## fluorinated monoclinic HfO2(001) surface with 7.6 bridging F atoms per nm², F atom (bonded to Si; one of 2 alike) of intact adsorbed SiF4, coverage 0.95 per nm²
PBEsol ΔSCF on r2SCAN+rVV10 geometries results
remark: its lab check passed, but had no case like this; one of several forms of this termination; the surface is metastable, as it has a lower form; at best metastable, as a reacted form is lower
F 1s BE (vs. E_vac of the adsorbate-free surface, one-point calibration to experiment): 692.10 eV